compound & system & functional & remark & mean bond length of Cl bound to 1 cation (at the face with the higher vacuum level) [Å] & mean Bader charge of Cl bound to 1 cation (at the face with the higher vacuum level) [e] & mean bond length of Cl bound to 3 cations (at the face with the higher vacuum level) [Å] & mean Bader charge of Cl bound to 3 cations (at the face with the higher vacuum level) [e] & mean bond length of O bound to 3 cations (at the face with the higher vacuum level) [Å] & mean Bader charge of O bound to 3 cations (at the face with the higher vacuum level) [e] \\
\hline
substrate-free cubic CeO$_2$ film (Fm-3m fluorite phase, (110) orientation, 8 cation layers) & HCl uptake: 2 per 42 Å² per face & r²SCAN+rVV10 & not checked against measurements; sensitive to the arrangement of H & 2.67 & -0.66 & 2.92 & -0.67 & 2.25 & -1.13 \\